DFT results

- Sc adatom on a free-standing 1H-MoTe2 monolayer containing a single top-layer Te vacancy, where it lands from above: r2SCAN+rVV10 Bader charge of Sc 1.36 e, Hirshfeld moment of Sc 0.21 μB, net spin moment 1 μB, shortest Sc-Mo distance 2.74 Å, shortest Sc-Te distance 3.21 Å